DFT results

[ωB97M-V/SMD//B3LYP-D4] Si–O bond cleavage in Si(OH)3-OPO(OH)2 (a cluster model of phosphosilicate glass) by H2F3⁻ in aqueous solution, 3 additional explicit water molecules, 1 M etchant, associative mechanism (remark: this method missed its lab check): electronic energy of the post-reaction complex with respect to the separated reactants = -111.0 kJ mol⁻¹